α-cristobalite SiO2(101) at a coverage of 4.9 NH2 nm⁻², band of the N-H stretch of weakly hydrogen-bonded NH2 bonded to Hf and Si (the higher in wavenumber of 2 such; one mode per cell) at the reacting site after the step N-H* + Hf(NEtMe)4 → N-Hf(NEtMe)3* + HNEtMe, supercell cross-section 1.6 nm² / DFT (PBEsol) (remark: one of several forms of this termination; the product may have lower forms) / mean bond length ⟨r⟩ of the stretching bonds: 1.033 Å